Calculated properties

1. hydroxyl-covered monoclinic ZrO2(-111) with a bridging OH density of 4.5 × 10¹⁴ cm⁻², surface Zr atom (bonded to 6 O and H, and to C of the adsorbate; 1.3 Å below the adsorbate-free surface's top heavy atom) beside intact adsorbed ZnEt2, θ = 0.75 nm⁻²: HSE06 ΔSCF on r2SCAN+rVV10 geometries (remark: its lab check passed, but had no case like this; a bond of the surface opens; less sure for a transition metal in a compound) core-level Zr 3d5/2 binding-energy shift (relative to the substrate's own line) 0.21 eV